At the LAK on r²SCAN geometries level, an In atom (neighbours O at 2.07, 2.10, 2.11, 2.12 and 2.24 Å; nearest metal Ga at 2.84 Å; 5.09 Å from the defect) at an O vacancy (charge +1; the missing O was bonded to 1 In and 2 Ga; nearest metals In at 1.8 Å, Ga at 1.8 Å, Ga at 2.8 Å, Ga at 3.2 Å and Zn at 3.6 Å) in a-InGaZnO₄ (low density, 4.75 g/cc) (remark: a learned potential made the glass; this form is never the stable one in HSE06) shows a s contribution to the local spin moment in the PAW sphere of 0.007 electrons, an α minus β p-electron population in the atom's PAW sphere of 0.006 electrons and a d-projected spin population within the atomic PAW sphere of 0.001 electrons.